First-principles data

Task: estimate the a dielectric-dependent hybrid + spin-orbit coupling result for the β-Al0.5In0.25Ga1.25O3–β-(AlxGa1−x)2O3 (x = 0.125) heterointerface, strained to β-Al0.25Ga1.75O3 (010).
Answer: CBM of the second layer relative to the first layer 0.0171 eV, calculated Eg(first layer) 5.19 eV and calculated Eg(second layer) 5.31 eV

Task: estimate the a dielectric-dependent hybrid + spin-orbit coupling result for the β-AlGaO3–β-(AlxGa1−x)2O3 (x = 0.375) heterointerface, strained to β-Ga2O3 (001).
Answer: CBM of the second layer relative to the first layer -0.261 eV, calculated Eg(first layer) 6.04 eV and calculated Eg(second layer) 5.71 eV

Task: estimate the HSE06 + spin-orbit coupling result for In0.375Ga0.625Sb/InAs0.625Sb0.375 on InAs0.625Sb0.375(001) (remark: a layer has next to no gap).
Answer: CBM of the second layer relative to the first layer -0.533 eV, VBM of the first layer relative to the second layer 0.277 eV, calculated Eg(first layer) 0.261 eV and calculated Eg(second layer) 0.00490 eV

Q: What does HSE06 + spin-orbit coupling give for the Si1−xGex (x = 0.90625)–Si1−xGex (x = 0.125) heterointerface, strained to Si0.25Ge0.75 (110)?
A: The CBM of the second layer relative to the first layer is -0.396 eV, the VBM of the first layer relative to the second layer is 0.526 eV, the calculated Eg(first layer) is 0.771 eV and the calculated Eg(second layer) is 0.901 eV.

Task: estimate the HSE06 + spin-orbit coupling result for the GaAs1−xPx (x = 0.6875)–AlxGa1−xP (x = 0.75) heterointerface, strained to AlAs0.125P0.875 (001).
Answer: CBM of the second layer relative to the first layer -0.518 eV, VBM of the first layer relative to the second layer 0.648 eV, calculated Eg(first layer) 2.05 eV and calculated Eg(second layer) 2.18 eV

Q: What does HSE06 + spin-orbit coupling give for the In0.1875Al0.75Ga0.0625As0.1875P0.8125–In0.3125Ga0.6875As0.8125P0.1875 heterointerface, strained to GaAs (001)?
A: The CBM of the second layer relative to the first layer is -0.154 eV, the VBM of the first layer relative to the second layer is -0.766 eV, the calculated Eg(first layer) is 2.01 eV and the calculated Eg(second layer) is 1.09 eV.

Task: estimate the HSE06 + spin-orbit coupling result for GaN/Al0.75Ga0.25N on Al0.3125Ga0.6875N(0001).
Answer: CBM of the second layer relative to the first layer 0.902 eV, calculated Eg(first layer) 3.27 eV and calculated Eg(second layer) 4.70 eV

Task: estimate the HSE06 + spin-orbit coupling result for In0.5625Ga0.4375As/In0.6875Ga0.3125P on InP(001).
Answer: CBM of the second layer relative to the first layer 0.407 eV, VBM of the first layer relative to the second layer 0.321 eV, calculated Eg(first layer) 0.601 eV and calculated Eg(second layer) 1.33 eV

Q: What does HSE06 + spin-orbit coupling give for the Zn0.5Cd0.5Se0.8125Te0.1875–MgSe heterointerface, strained to InP (001)?
A: The CBM of the second layer relative to the first layer is 0.834 eV, the VBM of the first layer relative to the second layer is 1.15 eV, the calculated Eg(first layer) is 1.54 eV and the calculated Eg(second layer) is 3.52 eV.

Task: estimate the a dielectric-dependent hybrid + spin-orbit coupling result for SrHfO3/KNb0.5Sb0.5O3 on KNbO3(001) (remark: this method failed a lab check: barrier for electrons).
Answer: CBM of the second layer relative to the first layer -1.93 eV

Task: estimate the HSE06 + spin-orbit coupling result for the InxGa1−xAs (x = 0.3125)–Al0.8125Ga0.1875As0.75Sb0.25 heterointerface, strained to GaAs (001).
Answer: CBM of the second layer relative to the first layer 0.435 eV, VBM of the first layer relative to the second layer 0.106 eV, calculated Eg(first layer) 0.878 eV and calculated Eg(second layer) 1.42 eV

Q: What does HSE06 + spin-orbit coupling give for Ge/Si0.15625Ge0.84375 on Si0.5Ge0.5(001)?
A: The CBM of the second layer relative to the first layer is -0.0505 eV, the VBM of the first layer relative to the second layer is 0.164 eV, the calculated Eg(first layer) is 0.681 eV and the calculated Eg(second layer) is 0.794 eV.

Q: What does HSE06 + spin-orbit coupling give for the Si1−xGex (x = 0.96875)–Si1−xGex (x = 0.8125) heterointerface, strained to Ge (001)?
A: The CBM of the second layer relative to the first layer is -0.00506 eV, the VBM of the first layer relative to the second layer is 0.0961 eV, the calculated Eg(first layer) is 0.733 eV and the calculated Eg(second layer) is 0.824 eV.

Q: What does HSE06 + spin-orbit coupling give for GaAs0.75P0.25/Al0.375Ga0.625As0.75P0.25 on In0.125Ga0.875P(110)?
A: The CBM of the second layer relative to the first layer is -0.191 eV, the VBM of the first layer relative to the second layer is 0.214 eV, the calculated Eg(first layer) is 1.62 eV and the calculated Eg(second layer) is 1.64 eV.

Task: estimate the HSE06 + spin-orbit coupling result for the InxGa1−xAs (x = 0.5)–In0.5Al0.25Ga0.25As heterointerface, strained to In0.375Al0.625As (001).
Answer: CBM of the second layer relative to the first layer 0.220 eV, VBM of the first layer relative to the second layer 0.133 eV, calculated Eg(first layer) 0.703 eV and calculated Eg(second layer) 1.06 eV

Task: estimate the HSE06 + spin-orbit coupling result for In0.4375Ga0.5625As0.25P0.75/In0.4375Al0.5Ga0.0625As0.6875P0.3125 on In0.375Al0.625As(001).
Answer: CBM of the second layer relative to the first layer 0.269 eV, VBM of the first layer relative to the second layer 0.149 eV, calculated Eg(first layer) 1.31 eV and calculated Eg(second layer) 1.73 eV

Q: What does HSE06 + spin-orbit coupling give for GaAs0.75Sb0.25/Al0.9375Ga0.0625As0.4375Sb0.5625 on InP(001)?
A: The CBM of the second layer relative to the first layer is 0.605 eV, the VBM of the first layer relative to the second layer is 0.277 eV, the calculated Eg(first layer) is 0.600 eV and the calculated Eg(second layer) is 1.48 eV.

Task: estimate the HSE06 + spin-orbit coupling result for Si0.375Ge0.625/Si on Ge(001).
Answer: CBM of the second layer relative to the first layer -0.556 eV, VBM of the first layer relative to the second layer 0.305 eV, calculated Eg(first layer) 0.719 eV and calculated Eg(second layer) 0.469 eV

Q: What does a dielectric-dependent hybrid + spin-orbit coupling give for KTaO3/LaAl0.25Ga0.75O3 on SrTiO3(001) (remark: this method failed a lab check: barrier for electrons)?
A: The CBM of the second layer relative to the first layer is 2.32 eV.

Q: What does HSE06 + spin-orbit coupling give for the InAs1−xPx (x = 0.375)–InP heterointerface, strained to InAs0.25P0.75 (001)?
A: The CBM of the second layer relative to the first layer is 0.289 eV, the VBM of the first layer relative to the second layer is 0.318 eV, the calculated Eg(first layer) is 0.688 eV and the calculated Eg(second layer) is 1.30 eV.

Task: estimate the HSE06 + spin-orbit coupling result for In0.375Al0.1875Ga0.4375As/In0.5Al0.4375Ga0.0625As on In0.375Al0.625As(001).
Answer: CBM of the second layer relative to the first layer 0.159 eV, VBM of the first layer relative to the second layer 0.132 eV, calculated Eg(first layer) 1.05 eV and calculated Eg(second layer) 1.34 eV

Q: What does HSE06 + spin-orbit coupling give for the InP–Hg0.125Zn0.1875Mg0.6875Se heterointerface, strained to InP (110) (remark: this method failed a lab check: barrier for electrons)?
A: The CBM of the second layer relative to the first layer is 0.160 eV.

Task: estimate the HSE06 + spin-orbit coupling result for AlAs/Al0.875Ga0.125As on GaAs(110).
Answer: CBM of the second layer relative to the first layer 0.0683 eV, VBM of the first layer relative to the second layer -0.0766 eV, calculated Eg(first layer) 1.97 eV and calculated Eg(second layer) 1.96 eV

Task: estimate the HSE06 + spin-orbit coupling result for the AlAs1−xSbx (x = 0.5)–InxAl1−xAs (x = 0.8125) heterointerface, strained to InAs0.125P0.875 (001).
Answer: CBM of the second layer relative to the first layer -0.819 eV, VBM of the first layer relative to the second layer -0.00157 eV, calculated Eg(first layer) 1.57 eV and calculated Eg(second layer) 0.745 eV